Simulation summary

At the PBE level, AgAlIrPt (space group #99) shows a lowest q = 0 optical phonon frequency ν_opt (minus sign if imaginary) of 70.81 cm-1.
At the SevenNet-0 (machine-learned potential) level, MgZnGe2O6 (space group R3) shows a lowest q = 0 optical phonon frequency ν_opt (minus sign if imaginary) of 120.5 cm-1.
At the LDA level, LaHg2 (space group P6/mmm) shows a lowest q = 0 optical phonon frequency ν_opt (minus sign if imaginary) of 51.42 cm-1.
According to rigid-ion Morse (force field), cubic BaTiO3 (space group Pm-3m) (-2.4% biaxial strain in the (001) plane, other dimensions held) has a lowest q = 0 optical phonon frequency ν_opt (minus sign if imaginary) of 205.7 cm-1.